First-principles data

Calculations on holes in La3AgSiS7 in P63 with HSE06 with spin–orbit coupling yield a Seebeck coefficient S at T = 300 K and doping concentration 1e+18 cm⁻³ of 585 uV/K, a Seebeck coefficient S at T = 300 K and doping concentration 1e+19 cm⁻³ of 389 uV/K, a Seebeck coefficient S at T = 300 K and doping concentration 1e+20 cm⁻³ of 214 uV/K and a Seebeck coefficient S at T = 300 K and doping concentration 1e+21 cm⁻³ of 77 uV/K.